Computed values

| compound | case | functional | remark | average BEC of In along a [e] | mean In BEC along b [e] | average Born effective charge of In along the c axis [e] | average BEC of O along a [e] | mean O BEC along b [e] | average Born effective charge of O along the c axis [e] |
|---|---|---|---|---|---|---|---|---|---|
| TiO2 in the rutile structure with Ti partially replaced by In and Sb (1 and 1, respectively, in 16 formula units) | lowest-energy configuration in the search, zero-stress geometry, symmetry P1, a ≤ b along the parent rutile axes | PBEsol on r2SCAN+rVV10 geometries | not checked against measurements; the rutile cell can't hold a distortion that may lower it | 3.83 | 3.83 | 3.89 | -2.94 | -2.93 | -3.52 |